Calculated properties

r2SCAN meta-GGA run on interfacial N dangling bond backed by two Ga and one Al, with F added, in Si3N4 on the polar faces of Al0.25Ga0.75N, 1.1 Å into the Al0.25Ga0.75N from interface 2, the N face, (000-1), of Al0.25Ga0.75N against Si3N4 (remark: one site in one model; a metastable level in HSE06; a lower structure may be missing; a nearby site is lower; a lower state of another sort isn't counted; involves a charge at which the stack's own anions bond to each other; the carrier is trapped on other atoms nearby; the same calculation in HSE06 missed its lab check) finished: Fermi level position above the Al0.25Ga0.75N VBM where the stable charge state changes between +4 and +3 = 1.82 eV
r2SCAN meta-GGA run on N substituting for O near the SiO2/Al0.25Ga0.75N interfaces on both polar faces, 1.3 Å into the amorphous SiO2 from interface 1, the metal face, (0001), of Al0.25Ga0.75N against SiO2, at a site bonded to 1 Ga + 2 Si (remark: one site in one model; one charge is only metastable; the same calculation in HSE06 missed its lab check) finished: Fermi level position above the Al0.25Ga0.75N VBM where the stable charge state changes between +1 and 0 = -0.51 eV